With PBEsol on HSE06 geometries, we obtain for the Li(i)–Ba(Hf) center in m-hafnium(IV) oxide (charge 0, spin 1/2, about C1 symmetry, nucleus: Hf with 7 O at 2.00 to 2.35 Å, 2.13 Å from the atom with the most spin) (remark: this charge is never the stable one) a spin-up minus spin-down electron count in the atom's Voronoi cell of -0.001 electrons.